Calculated properties

According to r²SCAN, a Si dangling bond (backed by two Si and one O) with added F near the interface of HfO2/SiO2 on Si(001) (model 2) (at a depth of 0.6 Å in Si, measured from interface 4 between its lower (001) face and SiO2) (remark: one site in one model; the site was built around H, so may be tight; a lower structure may be missing; not checked against measurements) has a F binding energy for a Fermi level at the top of the Si valence band, measured from interstitial F lying 6.6 Å into the Si (positive means bound) of 3.08 eV, an Eb (relative to F_i at 6.6 Å depth in Si, EF = EV + Eg/2 of Si, positive if bound) of 3.46 eV and a binding energy with respect to the fluorine interstitial 6.6 Å deep in the silicon (positive when bound) for a Fermi level at the silicon conduction band edge of 3.57 eV.